First-principles data

## HfFe4Co [F-43m]
DFT-HSE06 results
density of electronic states g(E) within roughly 0.2 eV on either side of the Fermi level: 0.447 states/eV per atom
spin polarization near the Fermi level: -12.62 %
maximum spin magnetic moment on a single atom: 3.017 μ_B

## Zr₂TaNbGe₂ [Immm]
BEEF-vdW results
remark: doubtful: the average over energy may be far from the value at the Fermi level itself, and can even change the other way
density of electronic states g(E) within roughly 0.2 eV on either side of the Fermi level: 0.488 states/eV per atom

## Nb₄GaC₂ [R3̄m]
DFT-PBEsol results
density of electronic states g(E) within roughly 0.2 eV on either side of the Fermi level: 0.413 states/eV per atom

## Fe₂Pd₂Ni₃ [C2/m], +1.6% (001) biaxial strain
DFT (LDA) results
density of electronic states g(E) within roughly 0.2 eV on either side of the Fermi level: 1.037 states/eV per atom
spin polarization near the Fermi level: -66.85 %
maximum spin magnetic moment on a single atom: 2.756 μ_B